Ti2TaAl3 (space group Cmmm, orthorhombic) by PET-OMAD-S (machine-learned potential) -> formation energy from the elements -0.36 eV atom⁻¹
ZrNi4P2 (space group P4_2/mnm, tetragonal), neutral Ni on the P site (NiP), 28-atom cell by LDA -> N(E) within ~0.4 eV of EF 0.799 states/eV per atom
ZrNiBi (space group Cmcm) by LDA -> N(E) within ~0.2 eV of EF 0.606 states/eV per atom
Ba2IrO4 (space group I4/mmm, tetragonal), (001) face, 13.2 Å film by MACE-MPA-0 (machine-learned potential) -> surface formation energy 0.43 J m⁻²
XA-type Mn2CoGa, (110) face, 6.0 Å film by HSE06 -> magnetization M 2.17 μB per atom
GeTe2 (space group I-42d, tetragonal), (110) face, 16.4 Å film by PBEsol -> surface formation energy 0.37 J m⁻²
ScGaAl6N8 (space group Pm) by HSE06 -> computed largest energy gap near the Fermi level 4.987 eV, computed ε(lowest unoccupied) − ε(highest occupied) 4.987 eV
LaInO (space group P4/nmm), (100) surface, 4.0 Å film by GAM (remark: doubtful) -> work function Φ 2.77 eV
NiAs-type BaO (space group P63/mmc), (10-10) surface, 6.5 Å film by HSE06 -> IP 2.62 eV; vs observed: BaO (Fm-3m): ionisation energy = 5 eV (photoemission threshold)
CoRhF6 (space group R-3, rhombohedral) by PBEsol+SOC -> magnetization M 0.50 μB per atom
Zr3CN2 (space group P-6m2, hexagonal), F incorporated on the N sublattice (FN) (site 1 of 2), 1 in 12 by r²SCAN -> ΔE_sub -0.51 eV
Al5PSb4 (space group R3m, rhombohedral), (11-20) face, 6.4 Å film by HISS (remark: doubtful: it includes the strain energy of another functional's geometry) -> surface formation energy 0.72 J m⁻²